- MoNi3 (space group Pmmn), at 300 K: r2SCAN upper cut-off frequency enclosing 50% of the integrated spectral thermal conductivity κ(ω) 138 cm⁻¹, upper cut-off frequency enclosing 90% of the integrated spectral thermal conductivity κ(ω) 218 cm⁻¹
- triclinic Ti4SnO10 (space group P-1, triclinic), positive charge carriers (holes): HSE06 + SOC thermoelectric power at 900 K and a carrier density of 1e+18 cm⁻³ 710 μV K⁻¹, thermoelectric power at 900 K and a carrier density of 1e+19 cm⁻³ 512 μV K⁻¹, thermoelectric power at 900 K and a carrier density of 1e+20 cm⁻³ 316 μV K⁻¹, thermoelectric power at 900 K and a carrier density of 1e+21 cm⁻³ 137 μV K⁻¹